First-principles data

compound & space group & system & method & remark & result \\
\hline
Zn$_4$CdO$_5$ & Cm & +1.6% (001) biaxial strain, out-of-plane dimension fixed & GGA-PBEsol & - & nearest-neighbor distance averaged over all atoms 2.011 Å; min. Zn–1NN distance 1.975 Å; d$_{max}$ from Zn to its first coordination shell 2.010 Å \\
Ga$_4$Ni$_3$ & C2/m & at the lattice parameters of Ni$_3$Al$_4$ & GGA-PBE & - & nearest-neighbor distance averaged over all atoms 2.422 Å; average distance from the Ga site to its 5 nearest neighbors 2.470 Å \\
AlWN$_2$ & P3m1 & +3% (0001) biaxial strain, out-of-plane dimension fixed & GGA-PBE & - & nearest-neighbor distance averaged over all atoms 1.943 Å; min. Al–1NN distance 1.890 Å; d$_{max}$ from Al to its first coordination shell 1.926 Å \\
24R-SiC & - & [0001]–[1$\bar{1}$00] shear strain: +3.6% & DFT-LDA & - & nearest-neighbor distance averaged over all atoms 1.870 Å; min. Si–1NN distance 1.867 Å; d$_{max}$ from Si to its first coordination shell 1.893 Å \\
GaInP$_2$ & P3m1 & [1$\bar{1}$00]–[11$\bar{2}$0] shear strain: +3.6% & GGA-PBEsol & - & nearest-neighbor distance averaged over all atoms 2.400 Å; min. In–1NN distance 2.489 Å; d$_{max}$ from In to its first coordination shell 2.544 Å \\
Cs$_2$SiF$_6$ & Fm$\bar{3}$m & at the lattice parameters of Rb$_2$SiF$_6$ & GGA-PBE & - & nearest-neighbor distance averaged over all atoms 2.020 Å; average distance from the Cs site to its 12 nearest neighbors 3.086 Å \\
Ga$_3$N$_2$As & Imm2 & [100]–[010] shear strain: +4.5% & GGA-PBE & - & nearest-neighbor distance averaged over all atoms 2.061 Å; min. As–1NN distance 2.381 Å; d$_{max}$ from As to its first coordination shell 2.431 Å \\
MoZrN$_2$ & P$\bar{3}$m1 & -4.5% (0001) biaxial strain, out-of-plane dimension fixed & GGA-PBE & - & nearest-neighbor distance averaged over all atoms 2.168 Å; min. Zr–1NN distance 2.253 Å; d$_{max}$ from Zr to its first coordination shell 2.253 Å \\
TaWTe$_4$ & - & two-dimensional crystal, strained -1.5% along both in-plane axes & GGA-PBE & - & nearest-neighbor distance averaged over all atoms 2.782 Å; vertical distance between the top and bottom atoms 4.338 Å; min. Ta–1NN distance 2.768 Å; d$_{max}$ from Ta to its first coordination shell 2.904 Å \\
SnZrPb$_2$O$_6$ & Pmm2 & at the lattice parameters of Pb$_2$ZrTiO$_6$ & DFT-LDA & - & nearest-neighbor distance averaged over all atoms 2.087 Å; average distance from the Sn site to its 5 nearest neighbors 1.994 Å \\
CdS & P63mc & +1% biaxial strain in the (10-10) plane, other dimensions held & GGA-PBE & - & nearest-neighbor distance averaged over all atoms 2.583 Å; min. Cd–1NN distance 2.582 Å; d$_{max}$ from Cd to its first coordination shell 2.590 Å \\
IrRuPd$_2$Ge$_2$ & P$\bar{6}$m2 & at the lattice parameters of Pd$_2$RuNiGe$_2$ & GGA-PBEsol & - & nearest-neighbor distance averaged over all atoms 2.502 Å; average distance from the Ir site to its 11 nearest neighbors 2.662 Å \\
InScY$_2$N$_4$ & R3m & +2.4% (11$\bar{2}$0) biaxial strain, out-of-plane dimension fixed & GGA-PBEsol & - & nearest-neighbor distance averaged over all atoms 2.361 Å; min. N–1NN distance 2.291 Å; d$_{max}$ from N to its first coordination shell 2.471 Å \\
MoWTe$_4$ & C2/m & ε = +1.6% along [001], all other strain components zero & rev-vdW-DF2 & - & nearest-neighbor distance averaged over all atoms 2.737 Å; min. Mo–1NN distance 2.734 Å; d$_{max}$ from Mo to its first coordination shell 2.747 Å \\
InCl3 & - & sheet, on the lattice of InBr3 & GGA-PBEsol & - & nearest-neighbor distance averaged over all atoms 2.558 Å; vertical distance between the top and bottom atoms 2.850 Å; average distance from the Cl site to its 2 nearest neighbors 2.558 Å \\
Ti$_2$HfN$_3$ & P$\bar{3}$m1 & ε = -1.5% along [0001], all other strain components zero & GGA-PBEsol & - & nearest-neighbor distance averaged over all atoms 2.132 Å; min. N–1NN distance 2.107 Å; d$_{max}$ from N to its first coordination shell 2.188 Å \\
Ta$_2$SrBaO$_6$ & Amm2 & at the lattice parameters of BaSrRu$_2$O$_6$ & GGA-PBEsol & - & nearest-neighbor distance averaged over all atoms 2.123 Å; average distance from the Ta site to its 6 nearest neighbors 2.044 Å \\
SnHfSi$_2$O$_8$ & I$\bar{4}$m2 & +2% (110) biaxial strain, out-of-plane dimension fixed & GGA-PBEsol & - & nearest-neighbor distance averaged over all atoms 1.729 Å; min. Hf–1NN distance 2.121 Å; d$_{max}$ from Hf to its first coordination shell 2.273 Å \\
Na2SeO & P31m & on the lattice of Na2SO & GGA-PBE & - & nearest-neighbor distance averaged over all atoms 2.096 Å; mean distance between the Se site and its first-shell neighbors 1.878 Å \\
SnTaTe$_4$ & - & two-dimensional crystal & GGA-PBEsol & - & nearest-neighbor distance averaged over all atoms 2.805 Å; vertical distance between the top and bottom atoms 3.478 Å; cell length a 3.715 Å; unit-cell edge length b 7.328 Å; average distance from the Te site to its 3 nearest neighbors 2.879 Å \\
MoTaS$_3$Se & P3m1 & +2% (0001) biaxial strain, out-of-plane dimension fixed & PBE+D3(BJ) & - & nearest-neighbor distance averaged over all atoms 2.471 Å; min. Mo–1NN distance 2.442 Å; d$_{max}$ from Mo to its first coordination shell 2.442 Å \\
VTa$_3$O$_{10}$ & Amm2 & - & GGA-PBEsol & doubtful: the cell's symmetry or starting geometry may have kept it from a lower structure & nearest-neighbor distance averaged over all atoms 1.823 Å; min. O–1NN distance 1.728 Å \\
hexagonal diamond (C) & - & +1.6% (0001) biaxial strain, out-of-plane dimension fixed & GGA-PBE & - & nearest-neighbor distance averaged over all atoms 1.564 Å; min. C–1NN distance 1.564 Å; d$_{max}$ from C to its first coordination shell 1.567 Å \\
BaSr2Ta3O9 & Cmmm & on the lattice of BaSr2Ru3O9 & GGA-PBE & - & nearest-neighbor distance averaged over all atoms 2.152 Å; average distance from the Ta site to its 6 nearest neighbors 1.996 Å \\